Simulation summary

We ran r2SCAN+rVV10 on one CO2 molecule in a-As<sub>2</sub>Se<sub>3</sub> (at one cell's bottleneck, centred 1.62 Å from the nearest atom of the undisturbed glass, closest contact O to Se 3.04 Å) (remark: a learned potential made the glass) and found that its site-to-site jump distance across the barrier is 4.1 angstrom, its largest net host-atom displacement for the hop across the barrier is 0.7 angstrom, its single-hop migration barrier from the shallower site (coarser settings) is 0.15 eV and its single-hop migration barrier from the deeper site (coarser settings) is 0.36 eV.
When one Kr atom in a-MgSiO<sub>3</sub> (at one cell's bottleneck, in a ring of 2 Mg, 3 Si and 5 O atoms, centred 1.69 Å from the nearest atom of the undisturbed glass, closest contact Kr to O 2.57 Å) is calculated with r2SCAN+rVV10 (remark: a learned potential made the glass; bonds of the glass change; counted from a lower form of the glass), the site-to-site jump distance across the barrier is 5.0 angstrom, the largest net host-atom displacement for the hop across the barrier is 0.6 angstrom, the single-hop migration barrier from the shallower site (coarser settings) is 0.70 eV and the single-hop migration barrier from the deeper site (coarser settings) is 3.41 eV.